First-principles data

Calculations on the Zr2Ti2VN5 (010) surface (space group #44) (6.5 Å thick) with PBEsol yield a workfunction of 2.76 eV.
When NiSi (Pnma) is measured, the work function is 4.84 eV (approximate value). Calculations on the (100) surface of NiSi (space group Pmmn) (10.4 Å film) with PBE yield a workfunction of 4.66 eV.
Calculations on the ordered NiGe0.5Si0.5 (010) surface (space group #26) (11.3 Å thick) with optB86b-vdW yield a workfunction of 4.55 eV.
Calculations on a 2D form of Zr4S4Te3Se with PBEsol (remark: doubtful) yield a workfunction of 4.97 eV.
With r2SCAN, we obtain for the W5Mo2 (100) surface (space group #69) (6.4 Å thick) a workfunction of 4.20 eV.
With LDA, we obtain for the MoPt2-type VNi2 (100) surface (5.0 Å thick) a workfunction of 4.61 eV.
As measured, Al (Fm-3m) has a work function of 4.41 eV. Calculations on the Al (311) surface (6.1 Å thick) with r2SCAN+D3(BJ) yield a workfunction of 4.27 eV.
When MoN (phase not stated) is measured, the work function is 5.33 eV (capacitor top electrode material). With PW91, we obtain for the (11-20) surface of WC-type MoN (space group P-6m2) (5.7 Å film) a workfunction of 4.38 eV.
With PBEsol, we obtain for the orthorhombic RuTe2 (010) surface (12.8 Å thick) a workfunction of 4.67 eV.
With PBE+D4, we obtain for a (100) surface slab of Ca3Hg2 (thickness ~8 Å, Ag replacing the outermost Hg atoms) a workfunction of 2.95 eV.
Calculations on the cubic Na3Bi (110) surface (13.4 Å thick) with PBEsol+D3(BJ) yield a workfunction of 3.52 eV.
Calculations on the TiCrN2 (110) surface (space group #123) (6.2 Å thick) with r2SCAN yield a workfunction of 3.36 eV.
Calculations on the (110) surface of FeCo2Ni3 (space group P4mm) (6.9 Å film) with r2SCAN yield a workfunction of 4.61 eV.
Measurements on the (111) surface of Ni (Fm-3m) find a work function of 5.3 eV ((111) face). With WC, we obtain for the (111) surface of Ni (space group Fm-3m) (4.1 Å film) a workfunction of 5.19 eV.
Calculations on the (100) surface of ZrSiTe (space group P4/nmm) (14.9 Å film) with PBE yield a workfunction of 4.17 eV.
Calculations on the RhCo (11-20) surface (space group #187) (5.3 Å thick) with PBE yield a workfunction of 4.52 eV.
With MS2, we obtain for a 2D form of TlGaSeTe (space group #160) (N = 3 layers) (remark: doubtful) a workfunction of 4.63 eV.
With PBEsol, we obtain for the FeNiB2 (010) surface (space group #11) (9.0 Å thick) a workfunction of 5.30 eV.
With PBEsol, we obtain for the Hf6Al2CN (110) surface (space group #12) (9.5 Å thick) a workfunction of 3.43 eV.
With PBE, we obtain for the TiVSi4 (010) surface (space group #38) (7.0 Å thick) a workfunction of 4.50 eV.
Calculations on the ordered Sn0.5Ge0.5 (100) surface (space group #69) (11.0 Å thick) with PBE yield a workfunction of 4.17 eV.
With r2SCAN, we obtain for the (010) surface of ZrPtSi2 (space group Pmc21) (6.9 Å film) a workfunction of 3.00 eV.
Calculations on a (10-10) surface slab of Zn (~12 Å thick) with LDA yield a workfunction of 4.56 eV.
Calculations on a 2D form of MnFeP2Te6 with HSEsol (remark: doubtful: this k-mesh is coarse for a metal) yield a workfunction of 5.00 eV.